SiN:H (amorphous, H content 20 at.%, model Si44N62H26), reaction Si-N + HF → Si-F + H-N of one molecule with one Si-N bond, at one 1.78 Å bond picked for a low transition state, with the attacked Si bonded to 4 N, and the leaving N to 1 H and 2 Si at angles of 112° and 133° to the bond, in the product by r²SCAN+rVV10 (remark: the glass is a bond-switching model; the attacked bond doesn't fully break) → distance from the attacked Si to the leaving N 2.03 Å, distance from the attacked Si to the molecule's F 1.72 Å, distance from the molecule's F to the transferred H 1.99 Å, distance from the leaving N to the transferred H 1.03 Å
a free-standing (11-20) film of 7 cation layers cut from wurtzite (P63mc) AlN, bare by r²SCAN+rVV10 (remark: not checked against measurements) → surface energy (mean of both faces) 2.7 J/m2, energy relative to the bulk wurtzite (P63mc) phase 652.7 meV per cation, magnitude of the difference between its faces' vacuum levels 0.00 eV
Si(001)-2x1:H, reaction Si2H6(g) + H* → SiH3* + SiH4(g) (exchange with a surface group; the two bonds swap partners) at a surface Ge atom next to Ge, A = 2.36 nm² per surface cell by r²SCAN+rVV10 → zero-point correction to the activation barrier (from the adsorbed state) -0.05 eV, zero-point correction to the transition-state energy (relative to the separated reactants) -0.01 eV, zero-point correction to the adsorption energy before reaction 0.04 eV, zero-point correction to the reaction energy (from the separated reactants to the separated products) 0.00 eV
molybdenum diphosphide in Cmc2_1, r²SCAN geometry, a < c < b setting by PBEsol + Boltzmann transport with a constant mean free path (remark: not checked against measurements) → transverse orbital magnetoresistance Δρ/ρ (averaged over three axes, with field times mean free path at 100 T nm) 0.50 %, transverse orbital magnetoresistance Δρ/ρ (averaged over three axes, with field times mean free path at 1000 T nm) 27 %, longitudinal orbital magnetoresistance Δρ/ρ (averaged over three axes, with field times mean free path at 100 T nm) 0.079 %, longitudinal orbital magnetoresistance Δρ/ρ (averaged over three axes, with field times mean free path at 1000 T nm) 4.2 %
wurtzite GaN doped with 33.3% Sc on the cation sites, (0001) film, equibiaxial strain +3%, one SQS realization, cell contents Ga32Sc16N48 by DFT-LDA (remark: not checked against measurements) → longitudinal sound speed along c at open circuit 6.68 km/s
the reaction NiCl* → Ni* + Cl* on Al/Ni-terminated NiAl(110) precovered with 7.5 AlCl per nm², 0.94 nm² cell by r²SCAN+rVV10//rev-vdW-DF2 (remark: the same calculation in rev-vdW-DF2 missed its lab check on clean surfaces' barriers; the layer rearranges into a higher form than its reference, and a lower one may exist; the barrier may be far too high, as the top wasn't joined to the reactant; no saddle, as the path falls straight to the products) → energy of the proposed path's top above the adsorbed reactant 0.63 eV
initially bare Ni(111), after adsorbing 19.2 Cl per nm², reaction HCl(g) → Cl(surface) + 1/2 H2(g), 0.62 nm² cell by rev-vdW-DF2//r²SCAN+rVV10 (remark: r2SCAN+rVV10 missed its lab check; a lower structure may exist; a rebuilt layer, which a real surface needn't reach; its electronic state is in doubt) → mean reaction energy (from zero up to this coverage) -0.27 eV
free-standing (100) slab of polar orthorhombic (Pca21) HfO2 with 4 cation layers, polar c axis, coverage of 2 H2O per 25 Å² on each face by HSE06 on r²SCAN+rVV10 geometries (remark: the same calculation in r2SCAN+rVV10 missed its lab check) → surface energy (mean of both faces, relative to the crystal and free H2O at 0 K) 0.0 J/m2, energy change from the bare film (per H2O taken up, negative if favorable) -1.141 eV
a-InGaZnO4, In atom (neighbours O at 2.10, 2.14, 2.19, 2.21 and 2.25 Å; nearest metal In at 3.23 Å; 4.96 Å from the defect) at an O vacancy (charge +1; the missing O was bonded to 1 In, 1 Ga and 2 Zn; nearest metals Ga at 1.9 Å, Zn at 2.2 Å, Zn at 2.3 Å, In at 2.5 Å and Zn at 3.3 Å) by LAK on r²SCAN geometries (remark: not checked against measurements; a learned potential made the glass; it may ionize in a larger cell; the isotropic part lacks core polarization; this form is never the stable one in HSE06) → isotropic ¹¹⁵In hyperfine coupling 209 MHz, principal ¹¹⁵In hyperfine value (smallest in size) 206 MHz, principal ¹¹⁵In hyperfine value (middle in size) 206 MHz, principal ¹¹⁵In hyperfine value (largest in size) 215 MHz
polar o-HfO2 with 6.25% of the cations replaced by C, cell relaxed to zero stress, single Hf30C2O64 SQS, all units switched together via the tetragonal structure by GGA-PBEsol (remark: not checked against measurements; the tetragonal structure is no minimum here, so the path may pass by others) → switching barrier 105.3 meV per formula unit, energy of the reversed state relative to the start, with the dopants left in place -2.7 meV per formula unit, spontaneous polarization (half the charge switched along c) 50.7 μC/cm²
aluminum arsenide in F-43m, Mg on Al's site at the antiphase boundary on (110), laterally displaced from the ideal structure, net charge -1 e (e > 0) by HSE06 on r²SCAN geometries (remark: not checked against measurements; the reference site may not be converged) → segregation energy (on the site nearest the fault plane, negative if bound) 0.606 eV, segregation energy (on the lowest site near the fault, negative if bound) -0.095 eV
a-SiO2 (4.1 OH/nm²), etch step (*O)3SiF + COF2(g) → (*O)2SiF2 + *OCOF (COF2 breaking the Si-O back bond), cleavage of the 1.63 Å bond of the Si initially coordinated by F at 1.58 Å and O at 1.60, 1.61 and 1.63 Å, cell area 1.45 nm² by transition-state theory on rev-vdW-DF2//r²SCAN+rVV10 (remark: r2SCAN+rVV10 missed its lab check on barriers; one patch of a glass that a learned potential made; one site of one small amorphous model; the reference surface relaxed to a lower form; the surface is metastable, as it has a lower form) → log10 of the rate of crossing the barrier in s⁻¹ (from the gas at 1 Torr, per free site, 25 °C) -22.9, log10 of the rate of crossing the barrier in s⁻¹ (from the gas at 1 Torr, per free site, 250 °C) -12.9, log10 of the rate of crossing the barrier in s⁻¹ (from the gas at 1 Torr, per free site, 600 °C) -7.3, log10 of the rate constant of crossing the barrier in s⁻¹ (from the adsorbed state, 25 °C) -18.3, log10 of the rate constant of crossing the barrier in s⁻¹ (from the adsorbed state, 250 °C) -5.8, log10 of the rate constant of crossing the barrier in s⁻¹ (from the adsorbed state, 600 °C) 0.9